First-principles data

CH3C(CH)C(CH2)CH3* + O* → CH3C(C)C(CH2)CH3* + OH* on Ru(10-15) by harmonic transition-state theory on r²SCAN+rVV10//rev-vdW-DF2 (remark: the same calculation in rev-vdW-DF2 missed its lab check on barriers) => log10 of the forward rate constant in s⁻¹ (200 °C, per site at unit coverages) 1.1, log10 of the forward rate constant in s⁻¹ (300 °C, per site at unit coverages) 3.1, log10 of the forward rate constant in s⁻¹ (400 °C, per site at unit coverages) 4.6, log10 of the backward rate constant in s⁻¹ (300 °C, per site at unit coverages) -0.6